crystal, symmetry, case, theory, remark, γ_surf [J/m²]
CaZn2As2(10-11), "P-3m1, No. 164", 12.9 Å film, PW91, doubtful: it includes the strain energy of another functional's geometry, 0.80
ilmenite-type ZnSnO3, R-3, "(0001) surface, 19.1 Å film", rigid-ion Morse (force field), -, 0.87